{"compound": "methylated amorphous SiO2 (a model of SiOCH), with 2.8 Si-CH3 and 1.4 OH per nm²", "system": "reaction O-[C3H9Si]* + AlCl3 → O-AlCl2* + [C3H9Si]Cl at a full inhibitor layer of (dimethylamino)trimethylsilane (bound by SiMe3(NMe2) + H* → SiC3H9* + C2H7N; 0.7 per nm²), 1.45 nm² cell, gas at 10 Pa", "method": "transition-state theory on ωB97M-V//r2SCAN+rVV10", "remark": "not checked against measurements; one patch of a glass that a learned potential made; the slab may have a lower form; with estimated vibrations", "common logarithm of the net per-site reaction rate in s⁻¹ at 150 °C, competition from other reactions ignored": -3.1, "common logarithm of the net per-site reaction rate in s⁻¹ at 250 °C, competition from other reactions ignored": -2.1, "common logarithm of the net per-site reaction rate in s⁻¹ at 350 °C, competition from other reactions ignored": -1.9}